The Zn_In-F_i associate in c-indium oxide (charge -1, spin 1/2, on the In site with 6 O at a mean 2.18 Å, about C1 symmetry, nucleus: In with 6 O at 2.15 to 2.24 Å, 4.51 Å from the atom with the most spin) was studied in HSE (remark: the isotropic part lacks core polarization), where its principal ¹¹⁵In hyperfine value (smallest in size) equals -18.9 MHz, its principal ¹¹⁵In hyperfine value (middle in size) equals -23.1 MHz and its principal ¹¹⁵In hyperfine value (largest in size) equals -23.3 MHz.